First-principles data

rhombohedral K3Pm3ZrS8 in R-3m by r²SCAN+rVV10 => electron band mass 0.69 m₀
triclinic zinc metatitanate in P-1 by DFT (r2SCAN) => electron band mass 3.90 m₀
triclinic C18H12BrN5O in P-1 by r²SCAN+rVV10 => electron band mass 10.00 m₀
tetragonal Sr3GeO5 in I4cm by DFT (r2SCAN) => electron band mass 0.42 m₀
monoclinic CuZn2IrO6 in P21/c by DFT (r2SCAN) => electron band mass 3.80 m₀
monoclinic Na2CaZrSe4 in P2/m by r²SCAN+rVV10 => electron band mass 0.61 m₀
cubic Cs2SrVCl6 in Fm-3m by r²SCAN+U+rVV10 => electron band mass 2.00 m₀
orthorhombic SrYAuSe2S in Cmcm by DFT (r2SCAN) => electron band mass 0.37 m₀
orthorhombic lead chloride iodide in Pnma by r²SCAN+rVV10 => electron band mass 0.43 m₀
KNdTe4 in P4/nbm by r²SCAN+rVV10 => electron band mass 0.53 m₀
monoclinic manganese telluride in P21/m by r²SCAN+rVV10 => electron band mass 2.10 m₀
tetragonal Fr4TlBr5 in I4 by r²SCAN+rVV10 => electron band mass 0.83 m₀